Calculated properties

formula  space group  method  remark  result
ordered inverse spinel zinc orthostannate  P4122  r²SCAN  -  hydrogenic donor binding energy 32.5 meV; effective Bohr radius of a hydrogenic donor 20.0 angstrom; total (electronic + ionic) dielectric constant ε0 for screening of a point charge 11.0
VXe15N16H16O48F32  Cm  r²SCAN  -  theoretical electronic band gap 1.13 eV
UCoAl  P-62m  r²SCAN  -  net spin moment 0.55 μ_B/atom
Zr3Cu2Zn  Fd-3m  r²SCAN  -  net spin moment 0.00 μ_B/atom
CeSiO  R-3m  r²SCAN  the magnetic order is undecided  largest local moment 0.87 μ_B; magnetic polarization J 0.00 T; modulus of the electron spin polarization P(EF) 0.00 %; magnetic energy difference ΔE = E_other − EFM (lowest-energy other order) -3 meV per magnetic atom
ZrBeB  P-6m2  r²SCAN  -  calculated density 5.23 g/cm^3; energy relative to the most stable decomposition products 19 meV atom⁻¹; E_coh per atom 5.86 eV atom⁻¹; N(EF) 0.35 per eV per atom
rhombohedral germanium monotelluride  -  r2SCAN+D4  -  exfoliation energy per unit area 21.7 meV/Å²; exfoliation energy without dispersion correction 11.1 meV/Å²
HfCoAs  Pnma  r²SCAN  -  incompressibility 194 GPa